Calculated properties

Formula  Space group  Case  Method  Remark  Result
TaN  P-62m  Cr migration by the vacancy mechanism, on Ta's site, paired with a vacancy of Ta  PBEsol on r2SCAN geometries  not checked against measurements; activation energies built on it missed their lab check  migration barrier (within the (001) plane) 4.40 eV; upper bound on the migration barrier (in all three dimensions) 4.68 eV; top of the highest hop in which the guest moves (above the lowest guest-vacancy pair) 2.22 eV
IrSi  Pnma  Al migration by the vacancy mechanism, on Si's site, paired with a vacancy of Si, axes b < a < c  r²SCAN  not checked against measurements; activation energies built on it missed their lab check  migration barrier (along [010]) 1.14 eV; upper bound on the migration barrier (in all three dimensions) 1.62 eV; top of the highest hop in which the guest moves (above the lowest guest-vacancy pair) 0.74 eV
anatase titanium dioxide  -  Ru$_{\mathrm{i}}$ migration, path: the lowest for long-range travel, charge +2  HSE  not checked against measurements  migration barrier 1.70 eV; migration volume (positive if pressure raises the barrier) 0.5 Å³; slope of the migration barrier with tensile biaxial strain in the (001) plane -39 meV/%; slope of the migration barrier with tensile strain under uniaxial stress along [100] (minimum over orientations) -78 meV/%; slope of the migration barrier with tensile strain under uniaxial stress along [100] (maximum over orientations) 46 meV/%
platinum dialuminide  Fm$\bar{3}$m, #225  vacancy-mediated magnesium diffusion, substituting for Al, as a complex with a vacant Al site  optB86b-vdW on r2SCAN geometries  not checked against measurements; activation energies built on it missed their lab check  migration barrier (in all three dimensions) 0.89 eV; top of the highest hop in which the guest moves (above the lowest guest-vacancy pair) 0.42 eV